Simulation summary

[DFT-PBEsol] HgNi₃RbS₂ (R3̄m): density = 5.77 g/cm³, states at Fermi level = 0.44 per eV per atom
[DFT-r2SCAN] Pd₃Ti₂ (Cmcm): density = 8.94 g/cm³, energy above competing phases = -1 meV/atom, cohesive energy = 4.95 eV/atom, states at Fermi level = 0.67 per eV per atom